DFT results

According to r²SCAN with independent particles and HSEsol's gap, where absorption reaches 1 per μm, Ga₁₅PbSnSb₁₅ in Cm, No. 8 (gap: own, wavelength: 589, thickness: 500) (remark: by direct transitions alone, 0.22 eV above the indirect gap) has a photon energy at which absorption reaches 1 per μm of 0.54 eV. According to r²SCAN with independent particles and HSE06's gap, where absorption reaches 1 per μm, Mg₁₁As₄Se₅ in I4̄m2, No. 119 (gap: HSE06, wavelength: 589, thickness: 500) has a photon energy at which absorption reaches 1 per μm of 2.46 eV. At the r²SCAN with independent particles and HSE06's gap, where absorption reaches 1 per μm level, AgHgVO₄ in C2/c, No. 15 (gap: HSE06, wavelength: 352, thickness: 500) shows a photon energy at which absorption reaches 1 per μm of 3.14 eV. At the r²SCAN with independent particles and HSE06's gap, where absorption reaches 1 per μm level, LiSrCaMg₂AlN₄ in P2/m, No. 10 (gap: HSE06, wavelength: 589, thickness: 500) (remark: by direct transitions alone, 0.20 eV above the indirect gap) shows a photon energy at which absorption reaches 1 per μm of 3.59 eV.